With G₀W₀@r²SCAN, we obtain for monoclinic Zr4GeSb7 (space group Pm, no. 6) a narrowing of the bands at the Fermi level by G0W0 from r2SCAN of -2 %, an occupied bandwidth by G0W0 from r2SCAN of 5.88 eV and a quasiparticle weight Z at the Fermi level by G0W0 from r2SCAN of 0.723.
Calculations on monoclinic Sb3Se4 (space group C2/m, no. 12) with G₀W₀@r²SCAN yield a narrowing of the bands at the Fermi level by G0W0 from r2SCAN of -5 %, an occupied bandwidth by G0W0 from r2SCAN of 6.62 eV and a quasiparticle weight Z at the Fermi level by G0W0 from r2SCAN of 0.72.
With G₀W₀@r²SCAN, we obtain for orthorhombic TlPb2Se3 (space group Immm, no. 71) a narrowing of the bands at the Fermi level by G0W0 from r2SCAN of -3 %, an occupied bandwidth by G0W0 from r2SCAN of 6.28 eV and a quasiparticle weight Z at the Fermi level by G0W0 from r2SCAN of 0.701.
Calculations on InSn2S4 (space group Cmmm) with G₀W₀@r²SCAN yield a narrowing of the bands at the Fermi level by G0W0 from r2SCAN of -6 %, an occupied bandwidth by G0W0 from r2SCAN of 8.97 eV and a quasiparticle weight Z at the Fermi level by G0W0 from r2SCAN of 0.71.
With G₀W₀@r²SCAN, we obtain for trigonal LiHf3Se6 (space group P-3m1, no. 164) a narrowing of the bands at the Fermi level by G0W0 from r2SCAN of -10 %, an occupied bandwidth by G0W0 from r2SCAN of 0.53 eV and a quasiparticle weight Z at the Fermi level by G0W0 from r2SCAN of 0.675.
Calculations on CaHgSn (space group P63mc) with G₀W₀@r²SCAN yield a narrowing of the bands at the Fermi level by G0W0 from r2SCAN of -8 %, an occupied bandwidth by G0W0 from r2SCAN of 8.91 eV and a quasiparticle weight Z at the Fermi level by G0W0 from r2SCAN of 0.74.
Calculations on orthorhombic BiIn2S4 (space group Imma, no. 74) with G₀W₀@r²SCAN yield a narrowing of the bands at the Fermi level by G0W0 from r2SCAN of -7 %, an occupied bandwidth by G0W0 from r2SCAN of 8.22 eV and a quasiparticle weight Z at the Fermi level by G0W0 from r2SCAN of 0.69.
With G₀W₀@r²SCAN, we obtain for monoclinic GeNb5Se8 (space group C2/m, no. 12) a narrowing of the bands at the Fermi level by G0W0 from r2SCAN of 1 %, an occupied bandwidth by G0W0 from r2SCAN of 6.83 eV and a quasiparticle weight Z at the Fermi level by G0W0 from r2SCAN of 0.676.
With G₀W₀@r²SCAN, we obtain for orthorhombic Ba3Nb16O23 (space group Cmmm, no. 65) a narrowing of the bands at the Fermi level by G0W0 from r2SCAN of -4 %, an occupied bandwidth by G0W0 from r2SCAN of 8.71 eV and a quasiparticle weight Z at the Fermi level by G0W0 from r2SCAN of 0.665.
With G₀W₀@r²SCAN, we obtain for orthorhombic Ba2Cd3Bi4 (space group Cmce, no. 64) a narrowing of the bands at the Fermi level by G0W0 from r2SCAN of -2 %, an occupied bandwidth by G0W0 from r2SCAN of 5.44 eV and a quasiparticle weight Z at the Fermi level by G0W0 from r2SCAN of 0.711.
With G₀W₀@r²SCAN, we obtain for KBa2Nb3O9 (space group P-3m1) a narrowing of the bands at the Fermi level by G0W0 from r2SCAN of 8 %, an occupied bandwidth by G0W0 from r2SCAN of 0.77 eV and a quasiparticle weight Z at the Fermi level by G0W0 from r2SCAN of 0.638.
Calculations on tetragonal Ba5SiI4 (space group I4/m, no. 87) with G₀W₀@r²SCAN yield a narrowing of the bands at the Fermi level by G0W0 from r2SCAN of 1 %, an occupied bandwidth by G0W0 from r2SCAN of 1.71 eV and a quasiparticle weight Z at the Fermi level by G0W0 from r2SCAN of 0.648.
With G₀W₀@r²SCAN, we obtain for Hf3N (space group P6322) a narrowing of the bands at the Fermi level by G0W0 from r2SCAN of 1 %, an occupied bandwidth by G0W0 from r2SCAN of 6.83 eV and a quasiparticle weight Z at the Fermi level by G0W0 from r2SCAN of 0.693.
Calculations on Tl2Nb3Se6 (space group R32) with G₀W₀@r²SCAN yield a narrowing of the bands at the Fermi level by G0W0 from r2SCAN of -2 %, an occupied bandwidth by G0W0 from r2SCAN of 8.29 eV and a quasiparticle weight Z at the Fermi level by G0W0 from r2SCAN of 0.649.
With G₀W₀@r²SCAN, we obtain for Ba2NbS4 (space group I4/mmm) a narrowing of the bands at the Fermi level by G0W0 from r2SCAN of 1 %, an occupied bandwidth by G0W0 from r2SCAN of 6.68 eV and a quasiparticle weight Z at the Fermi level by G0W0 from r2SCAN of 0.617.
Calculations on TlHfTe2 (space group P-3m1) with G₀W₀@r²SCAN yield a narrowing of the bands at the Fermi level by G0W0 from r2SCAN of 0.00 %, an occupied bandwidth by G0W0 from r2SCAN of 8.45 eV and a quasiparticle weight Z at the Fermi level by G0W0 from r2SCAN of 0.695.